rutile GeO₂:Nb (P42/mnm) with Nb_Ge on 6.25% of Ge sites, 2.2×10²¹ cm⁻³ (periodically doped with neutral impurities, r2SCAN cell parameters from before doping, excluding SOC) was studied in LAK on r2SCAN geometries (remark: not checked against measurements), where its average energy of the spin-minority Nb d-derived level within the conduction band, referenced to the valence-band maximum equals 4.73 eV, its minority-spin Nb d resonant band minimum in the conduction band relative to the VBM equals 4.41 eV, its top of the spin-minority Nb d states lying in the conduction band relative to the valence band maximum equals 4.99 eV, its filling fraction of the minority-spin Nb d level resonant with the conduction band equals 0.0 % and its fraction on the niobium atom of the minority-spin Nb d level in the conduction band equals 70 %.